[r2SCAN meta-GGA] ordered Ru2Si0.75Ge2.25 (#1): average bond length from Si to its 2 closest atoms = 2.377 Å